{"formula": "2H-GeC", "xc": "PBE", "formation enthalpy [eV per atom]": 0.38}
{"formula": "trigonal Ge2AsScO5", "sg": "P3m1, #156", "xc": "rev-vdW-DF2", "formation enthalpy [eV per atom]": -1.61}
{"formula": "tetragonal BaCaVO4", "sg": "I4mm, #107", "xc": "LDA", "formation enthalpy [eV per atom]": -3.06}
{"formula": "monoclinic Ba2LaRuO6", "sg": "C2/m, #12", "xc": "LDA", "remark": "doubtful: it includes the strain energy of another functional's geometry", "formation enthalpy [eV per atom]": -2.76}
{"formula": "rhombohedral MoSTe", "sg": "R3m, #160", "xc": "LDA", "formation enthalpy [eV per atom]": -0.70}
{"formula": "tetragonal TiNiCuZn", "sg": "P4mm, #99", "xc": "PW91", "remark": "doubtful: it includes the strain energy of another functional's geometry", "formation enthalpy [eV per atom]": -0.24}
{"formula": "TlAs", "sg": "Pm-3m", "xc": "SevenNet-0 (machine-learned potential)", "formation enthalpy [eV per atom]": 0.30}
{"formula": "Ba3CaTa2O9", "sg": "P63/mmc", "xc": "AM05", "remark": "doubtful: it includes the strain energy of another functional's geometry", "formation enthalpy [eV per atom]": -3.16}
{"formula": "CdSnP2", "sg": "R3m", "xc": "PBEsol", "formation enthalpy [eV per atom]": -0.01, "expt.": "CdSnP2 (I-42d): formation enthalpy = -89.8 kJ/mol"}
{"formula": "rhombohedral SbGaSe2Te", "sg": "R3m, #160", "xc": "SevenNet-0+D3(BJ) (machine-learned potential)", "formation enthalpy [eV per atom]": -0.30}
{"formula": "tetragonal Ba2MnMoSe6", "sg": "I4/m, #87", "xc": "LDA", "remark": "not the ground state; doubtful: it includes the strain energy of another functional's geometry", "formation enthalpy [eV per atom]": -0.94}
{"formula": "Li2Pr2Cr3O10", "sg": "C2/m", "xc": "PBE+U", "formation enthalpy [eV per atom]": -2.60}
{"formula": "Y2Fe3SiGe4", "sg": "C2/c", "xc": "PBE", "formation enthalpy [eV per atom]": -0.52}
{"formula": "orthorhombic Ga5PSb4", "sg": "Imm2, #44", "xc": "PBE", "formation enthalpy [eV per atom]": -0.18}
{"formula": "LaInV2O8", "sg": "I-4m2", "xc": "PBE", "formation enthalpy [eV per atom]": -2.43}
{"formula": "tetragonal Ca2TiMnO6", "sg": "P4/mmm, #123", "xc": "revPBE", "remark": "not the ground state; doubtful: it includes the strain energy of another functional's geometry", "formation enthalpy [eV per atom]": -2.58}
{"formula": "monoclinic SnGe2S3", "sg": "Cm, #8", "xc": "PBE", "formation enthalpy [eV per atom]": -0.28}
{"formula": "monoclinic In3SbP2", "sg": "Cc, #9", "xc": "revTPSS", "remark": "doubtful: it includes the strain energy of another functional's geometry", "formation enthalpy [eV per atom]": -0.09}
{"formula": "cubic TaWCo6", "sg": "Fm-3m, #225", "xc": "PBEsol", "formation enthalpy [eV per atom]": -0.16}
{"formula": "triclinic ZrNb2Si3O12", "sg": "P1, #1", "xc": "PBEsol", "formation enthalpy [eV per atom]": -2.76}
{"formula": "orthorhombic Lu4FeGe8", "sg": "Pmm2, #25", "xc": "PBE", "formation enthalpy [eV per atom]": -0.53}
{"formula": "orthorhombic SnGe2SeTe2", "sg": "Imm2, #44", "xc": "MACE-MPA-0 (machine-learned potential)", "formation enthalpy [eV per atom]": -0.20}
{"formula": "PbSnSSe", "sg": "P4/mmm", "xc": "PBEsol", "formation enthalpy [eV per atom]": -0.48}
{"formula": "monoclinic WGeSi2O8", "sg": "Pm, #6", "xc": "PBEsol", "remark": "doubtful: it includes the strain energy of another functional's geometry", "formation enthalpy [eV per atom]": -2.29}
{"formula": "monoclinic Ca2Ge2Se3Te3", "sg": "Cm, #8", "xc": "vdW-DF-cx", "remark": "doubtful: it includes the strain energy of another functional's geometry", "formation enthalpy [eV per atom]": -0.69}
{"formula": "monoclinic Mo3Ag", "sg": "P2/m, #10", "xc": "r2SCAN", "formation enthalpy [eV per atom]": 0.40}
{"formula": "In3GaAsSb3", "sg": "Pmm2", "xc": "PBE", "formation enthalpy [eV per atom]": -0.14}
{"formula": "MoReSe4", "sg": "P-6m2", "xc": "MACE-MPA-0 (machine-learned potential)", "remark": "doubtful: it includes the strain energy of another functional's geometry", "formation enthalpy [eV per atom]": -0.38}
{"formula": "tetragonal TiNb3Co8", "sg": "P-4m2, #115", "xc": "PBE", "formation enthalpy [eV per atom]": -0.17}
{"formula": "monoclinic Mo3SSe4Te", "sg": "Cm, #8", "xc": "PBE+D3(BJ)", "formation enthalpy [eV per atom]": -0.65}
{"formula": "orthorhombic MnFeCoNi", "sg": "Pmm2, #25", "xc": "PBEsol", "formation enthalpy [eV per atom]": 0.02}
{"formula": "monoclinic MnFe2PdAs8", "sg": "P2/m, #10", "xc": "PBE", "formation enthalpy [eV per atom]": -0.25}